With r2SCAN, we obtain for HfMgPt<sub>2</sub> in Fm-3m a formation energy from the elements of -1.1 eV/atom.

With MACE-MPA-0 (machine-learned potential), we obtain for LaOPZn in R-3m a formation energy from the elements of -2.0 eV/atom.

Calculations on C<sub>2</sub>In<sub>2</sub>Mn<sub>3</sub>V in P3m1 with PET-OMat-S (machine-learned potential) yield a formation energy from the elements of -0.1 eV/atom.

With PBEsol, we obtain for stannite Cu2HgGeS4 in I-42m a formation energy from the elements of -0.3 eV/atom.

With PBEsol, we obtain for HfPd<sub>2</sub>Pt in P4/mmm a formation energy from the elements of -1.0 eV/atom.

With BEEF-vdW, we obtain for Ba2HfZrAu4Ga4 in Imm2 a formation energy from the elements of -0.6 eV/atom.

Calculations on NbPt3 in P4/mmm with BEEF-vdW yield a formation energy from the elements of -0.4 eV/atom.

With PET-MAD-S 1.6 (machine-learned potential), we obtain for Al<sub>4</sub>PdRu<sub>3</sub> in Pmmm a formation energy from the elements of -0.8 eV/atom.